Simulation summary

Crystal, Case, Theory, Remark, "Reaction energy to the adsorbed products, relative to the separated reactants [eV]", Reaction energy between isolated reactants and isolated products [eV], Energy of desorption of the volatile product [eV]
m-HfO2(-111) with surface chlorine in both bridging (6.9 nm⁻²) and terminal (2.3 nm⁻²) positions, "reaction Mo(CO)6 → Mo(CO)5* + CO, 1.31 nm² cell", rev-vdW-DF2//r²SCAN+rVV10, not checked against measurements; includes the strain of a crowded layer, 0.66, 0.82, 0.16